First-principles data

compound; symmetry; case; method; remark; result
HfO₂(1̄11) (monoclinic, hydroxylated, terminal OH 2.3/nm², bridging OH 2.3/nm²); -; "band of the antisymmetric Mo-O stretch of O bonded to Hf and Mo (mixed with the bend of OH bonded to two Hf; 3 modes per cell) at the reacting site after the step O-H* + MoO2Cl2 → O-MoO2Cl* + HCl, lateral cell size 1.3 nm²"; GGA-PBEsol; the product may have lower forms; mean length of the stretching bonds 1.777 Å
the gas-phase reaction TaI5 + H2S → TaI4(SH) + HI; -; -; transition-state theory on CCSD(T)//PBE0-D3(BJ); "not checked against measurements; the barrier from the reactants' complex may be much higher"; "log10 of the rate per molecule in s⁻¹ under 100 Pa of the co-reactant (200 °C) -0.7; log10 of the rate per molecule in s⁻¹ under 100 Pa of the co-reactant (300 °C) -0.2; log10 of the rate per molecule in s⁻¹ under 100 Pa of the co-reactant (400 °C) 0.2"
ferroelectric Pca2_1 Hf₀.₅Zr₀.₅O₂(111) film sandwiched between Ru(0001) electrodes under short-circuit conditions; -; 6 cation planes thick, ordered alloy, hcp Ru strained to fit the film, abrupt single-domain model, polarization counted from cubic fluorite, with 1 O removed for each outermost cation at its top interface, polarized toward the top interface; RPBE on r²SCAN+rVV10 geometries; the same calculation in HSE06 missed its lab check; "electron barrier (interface that the polarization points away from) 1.53 eV; electron barrier (interface that the polarization points toward) 1.28 eV; hole barrier (interface that the polarization points away from) 2.59 eV; hole barrier (interface that the polarization points toward) 2.84 eV"
hydrogen interstitial (H_i) in low-density amorphous InGaZnO₄, density 5.24 g/cc; -; Δμ = 0 relative to ½H₂, EF = CBM, sample 7 with 168 atoms; r²SCAN; "a learned potential made the glass; the activation energy is too high, to judge by measurements"; lowest formation energy plus long-range migration barrier (charge +1) 0.09 eV
amorphous In-Ga-Zn oxide (In:Ga:Zn = 1:4:1); -; "Zn atom (bonded to 4 O; to 5 O without the defect; 2.92 Å from the defect) at interstitial H (charge -1; as a hydroxyl; nearest metals Ga at 2.6 Å, In at 2.7 Å, In at 2.8 Å, In at 2.9 Å and Zn at 2.9 Å)"; LAK on r²SCAN geometries; "such values missed their lab check; a learned potential made the glass; metals trap two of the electrons, and in HSE06 such forms are almost never as stable as charge +1; includes a lasting rearrangement of the glass"; quadrupole coupling C_Q of ⁶⁷Zn 21.6 MHz
aqueous [AlCl(H2O)5]²⁺; -; octahedral, singlet; ωB97M-V/SMD//B3LYP-D4 with no outer waters; -; "HOMO energy -10.682 eV; LUMO energy (may be a diffuse state) 0.241 eV; continuum solvation energy -989.3 kJ/mol; dipole moment (about the center of mass) 12.02 D"
TiN/o-ZrO₂/TiN stack in short circuit ((001)-oriented Pca2_1 film, Ti-terminated (111) electrodes); -; tFE = 6 cation layers, B1-TiN strained to the FE lattice, abrupt monodomain model, P vs. cubic fluorite; TASK on r²SCAN+rVV10 geometries; "the same calculation in HSE06 missed its lab check; the film is so thin that its interfaces distort its middle"; "electron barrier (interface that the polarization points away from) 0.77 eV; electron barrier (interface that the polarization points toward) 0.38 eV; hole barrier (interface that the polarization points away from) 4.28 eV; hole barrier (interface that the polarization points toward) 4.68 eV"
TiN; #225; interstitial F (Fᵢ), p(F₂) = 1 bar, compound formation neglected; r²SCAN; not checked against measurements; "log10 of the solubility in F atoms per host atom (100 °C) -36.9; log10 of the solubility in F atoms per host atom (400 °C) -22.7; log10 of the solubility in F atoms per host atom (800 °C) -16.0"
amorphous Ga-Zn-O with Ga:Zn = 1:5; -; O atom (bonded to 1 Ga and 2 Zn at 1.84 to 1.95 Å), defect-free quenched configuration #1; r²SCAN; "such values missed their lab check; a learned potential made the glass; the sign means little, as η is near 1"; "quadrupole coupling C_Q of ¹⁷O 3.90 MHz; field-gradient asymmetry η 0.98"
BCC Mo asymmetric tilt GB (Σ3, GB planes (221̄)/(001), tilt axis [11̄0]); -; -; GGA-PBEsol; not checked against measurements; work of separation 5.63 J/m²
amorphous Al₂O₃ surface with an OH density of 7.2 nm⁻²; -; reaction PCl3 → PCl2* + Cl*, A = 1.11 nm², P = 10 Pa; transition-state theory on optB88-vdW//r²SCAN+rVV10; "r2SCAN+rVV10 missed its lab check on sticking probabilities; a lower path may exist; includes a surface proton's move; one patch of a glass that a learned potential made; other bonds change too; the product can fall back, so it assumes a further step that takes 1 s; the slab has a lower form; with estimated vibrations"; "log10 of the net rate per site in s⁻¹, ignoring competing reactions (150 °C) -3.9; log10 of the net rate per site in s⁻¹, ignoring competing reactions (250 °C) -3.6; log10 of the net rate per site in s⁻¹, ignoring competing reactions (350 °C) -4.8; log10 of the net rate per site in s⁻¹, ignoring competing reactions (450 °C) -5.9"
Si–O bond scission in Si(CH₃)₂(OH)–OH (low-k SiCOH cluster model) by HF together with H₃O⁺ in water; -; 3 additional explicit water molecules, 1 M preassociated etchant, direct pathway without adduct formation; ωB97M-V/SMD//B3LYP-D4; this method missed its lab check; "gas-phase electronic part of the Gibbs energy barrier at 25 °C -81.2 kJ/mol; continuum solvation part of the Gibbs energy barrier at 25 °C 75.9 kJ/mol; zero-point part of the Gibbs energy barrier at 25 °C 9.1 kJ/mol; thermal enthalpy part of the Gibbs energy barrier at 25 °C -0.4 kJ/mol; entropic (-TΔS) part of the Gibbs energy barrier at 25 °C 53.5 kJ/mol"
initially bare Al(100), after adsorbing 12.6 O per nm²; -; reaction H2O(g) → O(surface) + H2(g), 1.27 nm² cell; RPBE//r²SCAN+rVV10; "r2SCAN+rVV10 missed its lab check; a rebuilt layer, which a real surface needn't reach"; mean reaction energy (from zero up to this coverage) -1.92 eV
ordered Hf₀.₅Zr₀.₅O₂; #7; substitutional Ga on the Hf site (Ga_Hf), polar orthorhombic phase, Hf and Zr in alternate (001) planes, charge +1, spin 1, about C1 symmetry, nucleus: O with 1 Hf at 2.05 Å and 2 Zr at 2.05 to 2.17 Å, 2.77 Å from the atom with the most spin; HSE06; a lower, rearranged state exists; "principal ¹⁷O hyperfine value (smallest in size) -1.18 MHz; principal ¹⁷O hyperfine value (middle in size) -1.26 MHz; principal ¹⁷O hyperfine value (largest in size) -10.5 MHz; core-polarization part of the isotropic ¹⁷O hyperfine coupling 2.44 MHz"
HfCpNCl2 adsorbed on Hf/N-terminated HfN(100); -; -; rev-vdW-DF2; "this method missed its lab check; the program warned about an electronic state"; formation energy (against Hf(s), CH4(g), HCl(g), NH3(g) and H2(g)) -1.21 eV
amorphous indium gallium zinc oxide with an atomic ratio of In:Ga:Zn = 5:1:3; -; "In atom (bonded to 6 O; 2.96 Å from the defect) at interstitial H (charge -1; as a hydroxyl; nearest metals Zn at 2.6 Å, In at 2.6 Å, Zn at 3.0 Å, In at 3.0 Å and In at 3.2 Å)"; LAK on r²SCAN geometries; "such values missed their lab check, which had only other elements; a learned potential made the glass; it may ionize in a larger cell; metals trap two of the electrons, and in HSE06 such forms are almost never as stable as charge +1; includes a lasting rearrangement of the glass"; quadrupole coupling C_Q of ¹¹⁵In 265 MHz
wurtzite polymorph of ZnO with S substituting for 2.08 of every 100 anions; -; Zn₄₈O₄₇S periodic cell, no epitaxial constraint, relaxed lattice; r²SCAN+rVV10; -; "mean Born effective charge of Zn (perpendicular to c) 2.09 e; mean Born effective charge of Zn (along c) 2.14 e; mean Born effective charge of O (perpendicular to c) -2.10 e; mean Born effective charge of O (along c) -2.15 e; mean Born effective charge of S (perpendicular to c) -1.47 e; mean Born effective charge of S (along c) -1.62 e"
aqueous-phase hydrolysis of the Si-O linkage by H₃O⁺ in the Si(CH₃)₃-OSiH₃ cluster representing a low-κ organosilicate dielectric; -; 3 additional explicit H₂O, etchant at 1 mol L⁻¹, alternative pathway (associative) rather than the lowest found; LC-ωPBE-D3(BJ)/SMD//B3LYP-D4; "this method missed its lab check; probably too high, as the hydronium must stay beside the bond"; Gibbs energy barrier at 25 °C (largest rise from the reactants or any minimum reached first) 105.0 kJ/mol
bare W(110) vs. amorphous Si₃N₄, NH₂ and NH densities 4.3 and 4.3 nm⁻²; -; "initial uptake of tetrakis(tert-butoxo)hafnium after the inhibitor (dimethylamino)trimethylsilane (100 Pa; a full layer wherever it stays), P_prec = 10 Pa"; transition-state theory on rev-vdW-DF2//r²SCAN+rVV10 (no better than guessing on published processes); "this method missed its lab check on sticking probabilities; first steps on ideal surfaces, not a film's selectivity; one patch of a glass that a learned potential made; the slab has a lower form; this approach missed its lab check on selectivity; uptake on W(110) may be too high"; "log10 of the uptake rate on W(110) over that on Si3N4 (150 °C) -20.9; log10 of the uptake rate on W(110) over that on Si3N4 (250 °C) -16.9; log10 of the uptake rate on W(110) over that on Si3N4 (350 °C) -14.3"
amorphous SiO2 with 4.1 OH per nm², carrying the product of O-H* + Ru(C6H6)(chd) → O-Ru(C6H6)(chd·H)*; -; reaction Ru(C6H6)(chd·H)* + H2 → RuH(C6H6)* + chd·H2, 1.45 nm² cell; HSE06-D3(BJ)//r²SCAN+rVV10; "not checked against measurements; one patch of a glass that a learned potential made; the precursor's own reaction is doubtful; the reference surface relaxed to a lower form; the slab has a lower form"; "reaction energy (from the separated reactants to the adsorbed products) 0.27 eV; reaction energy (from the separated reactants to the separated products) 0.82 eV; desorption energy of the gaseous product 0.56 eV"
gas-phase ion-pair formation e⁻ + GaCpMe → GaCp⁺ + CH3⁻ + e⁻; -; -; B2GP-PLYP-D3(BJ)//ωB97X-D3(BJ); not checked against measurements; thermochemical threshold energy at 0 K 8.44 eV
polar o-HfO₂ co-doped on the cation sublattice with In (12.5%) and Ta (12.5%); -; stress-free, single Hf₂₄In₄Ta₄O₆₄ special quasirandom structure, collective polarization reversal through the nonpolar tetragonal intermediate; GGA-PBEsol; "not checked against measurements; the tetragonal structure is no minimum here, so the path may pass by others"; "switching barrier 70.7 meV per formula unit; energy of the reversed state relative to the start, with the dopants left in place 0.2 meV per formula unit; spontaneous polarization (half the charge switched along c) 53.3 μC/cm²"
Y-substituted polar orthorhombic Hf₀.₅Zr₀.₅O₂ with Y on 6.25% of cation sites and 1.56% of the O sites vacant to compensate it; -; uniform cation-plane-crossing switching path through Pbcm (oxygen crosses), (111) film, ε_biax = -3%, one quasirandom Hf₁₅Zr₁₅Y₂O₆₃ cell; LDA; "the same calculation in r2SCAN+rVV10 missed its lab check; real films switch at far lower fields"; "intrinsic coercive field from the path's steepest slope (forward) 14.5 MV/cm; intrinsic coercive field from the path's steepest slope (backward) 13.8 MV/cm"
Br-passivated Ge(001)-(2×1); -; "reaction H2(g) + Br* → H* + HBr(g) (exchange with a surface group; the two bonds swap partners) at a surface Ge atom, 2.56 nm² slab cell"; r²SCAN+rVV10; -; length of the new H-Ge bond in the product 1.53 Å